HSE06+D3(BJ) run on ZrTiTe4 (space group P2/m, #10), under +5.4% shear between [010] and [100] finished: softest optical mode frequency at q = 0 (negative if unstable) = 78.75 1/cm
HSE06 run on beta-MoGe2 (space group I4/mmm), -1.2% uniaxial strain along [100] finished: softest optical mode frequency at q = 0 (negative if unstable) = 194.3 1/cm
r2SCAN run on LaNiRuGe2 (space group I-4m2, #119) finished: softest optical mode frequency at q = 0 (negative if unstable) = 119.8 1/cm, phonon-limited in-plane resistivity ρ_ab at 300 K = 31.99 μΩ-cm, phonon-limited resistivity along the c axis at 300 K = 13.93 μΩ-cm, electron-phonon coupling strength λ = 0.289, electronic mean free path at T = 300 K = 7.611 nm
HSE06 run on BaMgAl3 (space group I-4m2, #119), +2% [100] uniaxial strain finished: softest optical mode frequency at q = 0 (negative if unstable) = 108.7 1/cm